At the detailed balance with unit sticking on RPBE//rev-vdW-DF2 level, SiH3F adsorbed on Mo/Si-terminated tetragonal MoSi2(110) (remark: the same calculation in rev-vdW-DF2 missed its lab check on binding energies) shows a log10 k_des (s⁻¹) at 200 °C of 9.1, a log10 k_des (s⁻¹) at 300 °C of 10.3 and a log10 k_des (s⁻¹) at 400 °C of 11.1. At the detailed balance with unit sticking on optB88-vdW//rev-vdW-DF2 level, adsorbed SiCl3N(C(CH3)(NCH(CH3)2))(CH(CH3)2) on CoSi2(110) (Co/Si termination) (remark: the same calculation in rev-vdW-DF2 missed its lab check on binding energies; a lower, chelated state may have been missed) shows a log10 k_des (s⁻¹) at 200 °C of 11.1, a log10 k_des (s⁻¹) at 300 °C of 12.4 and a log10 k_des (s⁻¹) at 400 °C of 13.2. According to detailed balance with unit sticking on optB88-vdW//rev-vdW-DF2, adsorbed P(CH3)3 on Cu(111) (remark: the same calculation in rev-vdW-DF2 missed its lab check on binding energies) has a log10 k_des (s⁻¹) at 200 °C of 1.2, a log10 k_des (s⁻¹) at 300 °C of 3.8 and a log10 k_des (s⁻¹) at 400 °C of 5.6. According to detailed balance with unit sticking on r2SCAN+rVV10//rev-vdW-DF2, I adsorbed on the Al-terminated γ-TiAl(110) surface (remark: the same calculation in rev-vdW-DF2 missed its lab check on binding energies; the slab's lower magnetic state isn't used) has a log10 k_des (s⁻¹) at 200 °C of -13.4, a log10 k_des (s⁻¹) at 300 °C of -8.7 and a log10 k_des (s⁻¹) at 400 °C of -5.4. According to detailed balance with unit sticking on optB88-vdW//rev-vdW-DF2, HCHO* on Si-terminated Mo5Si3(110) (remark: the same calculation in rev-vdW-DF2 missed its lab check on binding energies) has a log10 k_des (s⁻¹) at 200 °C of -1.6, a log10 k_des (s⁻¹) at 300 °C of 1.7 and a log10 k_des (s⁻¹) at 400 °C of 4.1. At the detailed balance with unit sticking on r2SCAN+rVV10//rev-vdW-DF2 level, MoO2(acac)2 adsorbed on Mo(111) (acac: acetylacetonate) (remark: the same calculation in rev-vdW-DF2 missed its lab check on binding energies; some starts fell apart, so it may be short-lived) shows a log10 k_des (s⁻¹) at 200 °C of -61.1, a log10 k_des (s⁻¹) at 300 °C of -46.5 and a log10 k_des (s⁻¹) at 400 °C of -36.3. At the detailed balance with unit sticking on rev-vdW-DF2 level, adsorbed BH3 on Ru(10-11) (remark: this method missed its lab check on binding energies) shows a log10 k_des (s⁻¹) at 200 °C of -15.3, a log10 k_des (s⁻¹) at 300 °C of -9.7 and a log10 k_des (s⁻¹) at 400 °C of -5.8. At the detailed balance with unit sticking on r2SCAN+rVV10//rev-vdW-DF2 level, adsorbed O3 on Ir(111) (remark: the same calculation in rev-vdW-DF2 missed its lab check on binding energies; some starts fell apart, so it may be short-lived) shows a log10 k_des (s⁻¹) at 200 °C of -15.6, a log10 k_des (s⁻¹) at 300 °C of -10.0 and a log10 k_des (s⁻¹) at 400 °C of -6.2. At the detailed balance with unit sticking on optB88-vdW//rev-vdW-DF2 level, c-CH(CH2CH3)CH2CH2CH2CH2 on NiAl(110) with mixed Al/Ni termination (remark: the same calculation in rev-vdW-DF2 missed its lab check on binding energies) shows a log10 k_des (s⁻¹) at 200 °C of 9.7, a log10 k_des (s⁻¹) at 300 °C of 10.9 and a log10 k_des (s⁻¹) at 400 °C of 11.6. At the detailed balance with unit sticking on optB88-vdW//rev-vdW-DF2 level, CO adsorbed on Al/Co-terminated CoAl(110) (remark: the same calculation in rev-vdW-DF2 missed its lab check on binding energies) shows a log10 k_des (s⁻¹) at 200 °C of -7.1, a log10 k_des (s⁻¹) at 300 °C of -3.2 and a log10 k_des (s⁻¹) at 400 °C of -0.4. According to detailed balance with unit sticking on rev-vdW-DF2, CHCCHCCF2 adsorbed on the Al-terminated θ-CuAl2(001) surface (remark: this method missed its lab check on binding energies) has a log10 k_des (s⁻¹) at 200 °C of -21.0, a log10 k_des (s⁻¹) at 300 °C of -13.9 and a log10 k_des (s⁻¹) at 400 °C of -8.9. According to detailed balance with unit sticking on optB88-vdW//rev-vdW-DF2, SiFI3 adsorbed at the (011) face of IrSi with Si termination (axis convention b < a < c) (remark: the same calculation in rev-vdW-DF2 missed its lab check on binding energies; some starts fell apart, so it may be short-lived) has a log10 k_des (s⁻¹) at 200 °C of 8.1, a log10 k_des (s⁻¹) at 300 °C of 9.6 and a log10 k_des (s⁻¹) at 400 °C of 10.6. At the detailed balance with unit sticking on rev-vdW-DF2 level, SiCl3F adsorbed on Co/Si-terminated CoSi(100) (remark: this method missed its lab check on binding energies) shows a log10 k_des (s⁻¹) at 200 °C of 10.7, a log10 k_des (s⁻¹) at 300 °C of 11.6 and a log10 k_des (s⁻¹) at 400 °C of 12.2. At the detailed balance with unit sticking on rev-vdW-DF2 level, adsorbed NiO on Ni(111) (remark: this method missed its lab check on binding energies) shows a log10 k_des (s⁻¹) at 200 °C of -26.2, a log10 k_des (s⁻¹) at 300 °C of -18.7 and a log10 k_des (s⁻¹) at 400 °C of -13.5. At the detailed balance with unit sticking on r2SCAN+rVV10//rev-vdW-DF2 level, the CH3Cl adsorbate on the Al/Rh-terminated RhAl(110) facet (remark: the same calculation in rev-vdW-DF2 missed its lab check on binding energies) shows a log10 k_des (s⁻¹) at 200 °C of 9.3, a log10 k_des (s⁻¹) at 300 °C of 10.2 and a log10 k_des (s⁻¹) at 400 °C of 10.8. At the detailed balance with unit sticking on rev-vdW-DF2 level, CH2NH adsorbed on Si-terminated ZrSi2(021) (axes c < a < b) (remark: this method missed its lab check on binding energies) shows a log10 k_des (s⁻¹) at 200 °C of -2.0, a log10 k_des (s⁻¹) at 300 °C of 1.5 and a log10 k_des (s⁻¹) at 400 °C of 3.9. At the detailed balance with unit sticking on rev-vdW-DF2 level, CH3CN adsorbed on Co(0001) (remark: this method missed its lab check on binding energies) shows a log10 k_des (s⁻¹) at 200 °C of -1.6, a log10 k_des (s⁻¹) at 300 °C of 1.6 and a log10 k_des (s⁻¹) at 400 °C of 3.8. At the detailed balance with unit sticking on optB88-vdW//rev-vdW-DF2 level, Ru(EtCp)2 adsorbed on Ru/Si-terminated CsCl-type RuSi(110) (remark: the same calculation in rev-vdW-DF2 missed its lab check on binding energies) shows a log10 k_des (s⁻¹) at 200 °C of 7.1, a log10 k_des (s⁻¹) at 300 °C of 8.9 and a log10 k_des (s⁻¹) at 400 °C of 10.1. According to detailed balance with unit sticking on RPBE//rev-vdW-DF2, the SiFI3 adsorbate on the Si/Ti-terminated Ti5Si3(0001) facet (remark: the same calculation in rev-vdW-DF2 missed its lab check on binding energies; some starts fell apart, so it may be short-lived) has a log10 k_des (s⁻¹) at 200 °C of 11.4, a log10 k_des (s⁻¹) at 300 °C of 12.1 and a log10 k_des (s⁻¹) at 400 °C of 12.6. According to detailed balance with unit sticking on r2SCAN+rVV10//rev-vdW-DF2, HI* on Al-terminated Al3Ta(110) (remark: the same calculation in rev-vdW-DF2 missed its lab check on binding energies; some starts fell apart, so it may be short-lived) has a log10 k_des (s⁻¹) at 200 °C of 11.7, a log10 k_des (s⁻¹) at 300 °C of 12.1 and a log10 k_des (s⁻¹) at 400 °C of 12.4. At the detailed balance with unit sticking on r2SCAN+rVV10//rev-vdW-DF2 level, the CH3CH2CH3 adsorbate on the Al/Ir-terminated IrAl(110) facet (remark: the same calculation in rev-vdW-DF2 missed its lab check on binding energies) shows a log10 k_des (s⁻¹) at 200 °C of 10.9, a log10 k_des (s⁻¹) at 300 °C of 11.6 and a log10 k_des (s⁻¹) at 400 °C of 12.0. At the detailed balance with unit sticking on r2SCAN+rVV10//rev-vdW-DF2 level, Hhfac adsorbed on Rh(111) (Hhfac: hexafluoroacetylacetone (enol)) (remark: the same calculation in rev-vdW-DF2 missed its lab check on binding energies; the slab's lower magnetic state isn't used) shows a log10 k_des (s⁻¹) at 200 °C of -7.6, a log10 k_des (s⁻¹) at 300 °C of -2.9 and a log10 k_des (s⁻¹) at 400 °C of 0.3. According to detailed balance with unit sticking on r2SCAN+rVV10//rev-vdW-DF2, CH3CH(CH3)NCHCH3 adsorbed on Ni/Si-terminated NiSi(111) (remark: the same calculation in rev-vdW-DF2 missed its lab check on binding energies) has a log10 k_des (s⁻¹) at 200 °C of -6.3, a log10 k_des (s⁻¹) at 300 °C of -1.9 and a log10 k_des (s⁻¹) at 400 °C of 1.2. According to detailed balance with unit sticking on rev-vdW-DF2, SiCl3OH adsorbed on the Si-terminated (112) surface of tetragonal WSi2 (remark: this method missed its lab check on binding energies) has a log10 k_des (s⁻¹) at 200 °C of 11.7, a log10 k_des (s⁻¹) at 300 °C of 12.6 and a log10 k_des (s⁻¹) at 400 °C of 13.1. At the detailed balance with unit sticking on RPBE//rev-vdW-DF2 level, C2H4* on Si-terminated NiSi2(111) (remark: the same calculation in rev-vdW-DF2 missed its lab check on binding energies) shows a log10 k_des (s⁻¹) at 200 °C of 11.5, a log10 k_des (s⁻¹) at 300 °C of 12.4 and a log10 k_des (s⁻¹) at 400 °C of 13.0. At the detailed balance with unit sticking on optB88-vdW//rev-vdW-DF2 level, SiCl3F adsorbed on RhSi(011) (MnP type, b < a < c setting) with Si termination (remark: the same calculation in rev-vdW-DF2 missed its lab check on binding energies) shows a log10 k_des (s⁻¹) at 200 °C of 11.0, a log10 k_des (s⁻¹) at 300 °C of 11.7 and a log10 k_des (s⁻¹) at 400 °C of 12.3. At the detailed balance with unit sticking on optB88-vdW//rev-vdW-DF2 level, atomic F adsorbed on Mo/N-terminated β-Mo2N(001) (remark: the same calculation in rev-vdW-DF2 missed its lab check on binding energies) shows a log10 k_des (s⁻¹) at 200 °C of -41.8, a log10 k_des (s⁻¹) at 300 °C of -32.0 and a log10 k_des (s⁻¹) at 400 °C of -25.1. According to detailed balance with unit sticking on optB88-vdW//rev-vdW-DF2, SiClF3 on δ-Ni2Si(100), Ni-terminated, in the b < a < c axis setting (remark: the same calculation in rev-vdW-DF2 missed its lab check on binding energies) has a log10 k_des (s⁻¹) at 200 °C of 10.7, a log10 k_des (s⁻¹) at 300 °C of 11.5 and a log10 k_des (s⁻¹) at 400 °C of 12.1. According to detailed balance with unit sticking on optB88-vdW//rev-vdW-DF2, SiH4* on Si-terminated NbSi2(10-12) (remark: the same calculation in rev-vdW-DF2 missed its lab check on binding energies; some starts fell apart, so it may be short-lived) has a log10 k_des (s⁻¹) at 200 °C of 9.1, a log10 k_des (s⁻¹) at 300 °C of 10.3 and a log10 k_des (s⁻¹) at 400 °C of 11.1. According to detailed balance with unit sticking on rev-vdW-DF2, CH3CHNCH3 adsorbed on Sc/Si-terminated ScSi(010) (axes c < a < b) (remark: this method missed its lab check on binding energies; the program warned about an electronic state) has a log10 k_des (s⁻¹) at 200 °C of 0.9, a log10 k_des (s⁻¹) at 300 °C of 3.7 and a log10 k_des (s⁻¹) at 400 °C of 5.7. According to detailed balance with unit sticking on r2SCAN+rVV10//rev-vdW-DF2, SiH3OH adsorbed on W(110) (remark: the same calculation in rev-vdW-DF2 missed its lab check on binding energies; some starts fell apart, so it may be short-lived) has a log10 k_des (s⁻¹) at 200 °C of -18.1, a log10 k_des (s⁻¹) at 300 °C of -12.0 and a log10 k_des (s⁻¹) at 400 °C of -7.6. According to detailed balance with unit sticking on r2SCAN+rVV10//rev-vdW-DF2, TiI3* on Al-terminated Al3Ti(110) (remark: the same calculation in rev-vdW-DF2 missed its lab check on binding energies) has a log10 k_des (s⁻¹) at 200 °C of -13.5, a log10 k_des (s⁻¹) at 300 °C of -8.1 and a log10 k_des (s⁻¹) at 400 °C of -4.3.